{"compound": "ordered Sc0.5In0.5N", "space_group": "#166", "method": "SevenNet-l3i5 (machine-learned potential)", "volume per atom [Å^3/atom]": 12.4}
{"compound": "CoPd", "space_group": "P-6m2", "system": "+1.5% uniaxial strain along [0001]", "method": "MACE-MPA-0 (machine-learned potential)", "volume per atom [Å^3/atom]": 13.6}